formula  symmetry  system  measured  theory  remark  electron effective mass [electron masses]
BaCaNH  P6₃mc  -  -  HSE06  -  2.45
Ti₃Pt₄Bi₄  I-42m  -  -  GLLB-SC  -  0.34
CS₁₄  R-3m  +3% (0001) biaxial strain  -  r2SCAN  -  0.73
LiCuHgSiS₄  I-4  -  -  r2SCAN  -  0.24
Sr₂MgCl₆  C2/m  -  -  rev-vdW-DF2  -  0.46
B₂Cl₃I₃  P-6  -  -  r2SCAN+D3(BJ)  -  1.93
CsMg₃ZnPAs₂  Pmm2  -0.5% (010) biaxial strain  -  GAM  -  0.21
Li₃VO₄  P2/c  -2% axial strain in the [010] direction  -  LDA  -  3.12
Al₅Ga₃N₈  C222  +0.75% axial strain in the [100] direction  -  TASK  -  0.37
Sr₃NiO₄  Pm-3m  -  -  r2SCAN+rVV10  not the ground state; doubtful  1.27
Ga₂Al₂PAs₃  P3m1  +2% axial strain in the [0001] direction  -  SCAN  doubtful  0.33
Nb3TeI7  P3m1  +1.6% uniaxial strain along [11-20], other dimensions held  -  r2SCAN+D3(BJ)  -  0.98
K₂Li₂HfS₄  C2/m  -  -  GAM  doubtful  0.61
Ag₃CuS₂  I4₁/a  -1.6% (001) biaxial strain  -  r2SCAN  -  0.48
SrPdSb₂O₆  R3  -  -  PBEsol  doubtful: two programs disagree under PBEsol  1.15
Ba₂Sc₂O₅  P4/mmm  under 9 GPa  -  HSE06  -  0.70
K₂PdH₆  Fm-3m  -  -  LDA  -  0.55
WTe₂  P-6m2  -  -  r2SCAN  doubtful  0.45
SiH3F  P21/c  +2.25% shear strain between [001] and [010]  -  TASK  -  1.10
C2H6Zn  P21/c  at 2 GPa  -  rMGGAC  -  0.94
WO₃  Pbcn  -  WO3 (P21/c): electron mass = 0.9 m_e (298 K, approximate value)  PBEsol  -  0.36
CH₃N₃O₂S  P-1  -  -  r2SCAN+D3(BJ)  -  4.60
Xe  Im-3m  -  -  PBEsol+D3(BJ)  -  0.37
delafossite ScCuO₂  R-3m  +4.5% (11-20) biaxial strain  -  TASK  -  0.75
CuBiSeTe  R-3m  -  -  rev-vdW-DF2  -  0.10
Ba₂PdS  R-3m  -  -  PBEsol  doubtful  0.30
ZnSiSbAs  I2₁2₁2₁  -  -  r2SCAN  -  0.09
SiO₂  P2₁  [100], [010] shear strain component = +4.5%  SiO2 (amorphous): electron mass = 0.5 m_e (film, tunnelling effective mass, thermally grown thin oxide, Fowler-Nordheim tunnelling)  PBEsol  -  0.55
CuCN  P6mm  +1.2% (11-20) biaxial strain  -  SCAN+rVV10  doubtful  0.31
Ag3HfBr7  Cm  -  -  PBEsol  doubtful  0.38
VNbO₅  P4/nmm  -  -  r2SCAN+D3(BJ)  doubtful  1.57
AgAlZr₂O₆  Pmm2  -  -  PBEsol  -  0.49